{"compound": "Ir grown by thermal ALD on Ir(111) from alternating pulses of (EtCp)Ir(CO)2 and (CH3)2NNH2", "system": "doses: 10 Pa for 2 s then 100 Pa for 10 s, with 5 s purges", "method": "a mean-field microkinetic model on r²SCAN+rVV10//rev-vdW-DF2 (worse than guessing on published processes)", "remark": "this model missed its lab check; the precursor already loosens a ligand as it lands; the model has no sink for the precursor's carbon, so any that stays limits growth; self-limited growth, with solid C favoured; may be a numerical spike", "net Ir growth per cycle (400 °C) [atoms/nm²]": 0.72}